r2SCAN predicts that RhGeO4 (Cmmm, No. 65) has a lightness (L*) of 50, a CIELAB a* (+ red, − green) of 4, a yellowness (b*) of -3 and a colour coordinate C* (CIELAB) of 5.